Computed values

Compound; Symmetry; Functional; Remark; Energy of mixing from Cs2PtF6 and Cs2PtCl6 in the Fm-3m structure [meV/atom]
orthorhombic Cs2PtCl3F3; Fmm2; DFT-LDA; doubtful: the cell and its end members may not have kept one structure; 38.07
tetragonal Cs2PtCl5F; I4mm; r2SCAN+SOC; -; 15.75